the Cd1 Hg2 Se3(010) surface (Cc) (6.5 Å thin film) was studied in HISS, where its electron affinity equals 4.2 eV.
Pt_{In} (6-fold site) in In3 Se4 (R-3m) (1/12 substitution) was studied in TM, where its density of states within about 0.4 eV of the Fermi level equals 0.157 states/eV per atom.